First-principles data

1. F-terminated amorphous HfO2 (6.7 F nm⁻²), reaction HfCl4 → HfCl3* + Cl* at a full inhibitor layer of aniline (bound by aniline → aniline*; 3.3 per nm²), less one molecule per cell,, 1.19 nm² supercell, gas pressure 10 Pa: transition-state theory on HSE06-D3(BJ)//r²SCAN+rVV10 (remark: not checked against measurements; a lower path may exist; from a constrained structure, not a true saddle; in the adsorbed product the ligand only bridges to the surface; one patch of a glass that a learned potential made; the product can fall back, so it assumes a further step that takes 1 s; the rate leaves out the wait in a deeper state, so may be far too fast; the slab has a lower form; the top may be a constrained point on the way into the layer; the top of the way in, as none of the reaction's own was located; with estimated vibrations) log10 of the net rate per site in s⁻¹, ignoring competing reactions (150 °C) 4.1, log10 of the net rate per site in s⁻¹, ignoring competing reactions (250 °C) 4.0, log10 of the net rate per site in s⁻¹, ignoring competing reactions (350 °C) 3.1